Computed values

According to r2SCAN, a (100)-oriented orthorhombic AlCo2Ti surface in Imm2, orthorhombic (4.6 Å thick film) (remark: doubtful) has a net magnetization of 0.37 μB per atom.
At the HSE06 level, the (110) surface of Fe6PtPdNi2 in P4mm (3.7 Å film) shows a net magnetization of 2.16 μB per atom.
According to r2SCAN, the (100) surface of Co2PtNi8 in C2/m (18.4 Å film) has a net magnetization of 0.92 μB per atom.
According to r2SCAN, monoclinic MoO6Ta2 in C2/m, monoclinic has a net magnetization of 0.38 μB per atom.
At the HSE06 level, a (001) film of GeMnY (roughly 14 angstroms thick, using the ordered phase's crystallographic axes, outermost yttrium atoms replaced by lanthanum) shows a net magnetization of 1.18 μB per atom.
At the HSE06 level, a (100)-oriented tetragonal FeGe2Nb surface in P4/nmm, tetragonal (5.4 Å thick film) shows a net magnetization of 0.67 μB per atom.
At the optB86b-vdW level, the (100) surface of MoCo2Ni in I-4m2 (7.1 Å film) shows a net magnetization of 0.41 μB per atom.
At the r2SCAN level, a (11-20)-oriented trigonal NiPt surface in P3m1, trigonal (4.0 Å thick film) shows a net magnetization of 0.75 μB per atom.
According to HSE06, a (100)-oriented monoclinic Co2Pt surface in C2/m, monoclinic (7.7 Å thick film) has a net magnetization of 1.59 μB per atom.
At the vdW-DF-cx level, Fe4Co4SiGe3 in Pm shows a net magnetization of 0.91 μB per atom.
According to r2SCAN, a (110) film of VMnAl2 (about 12 Å thick, with Ga for the outermost Al) (remark: doubtful) has a net magnetization of 0.19 μB per atom.
According to optB88-vdW, WCo in R-3m has a net magnetization of 0.25 μB per atom.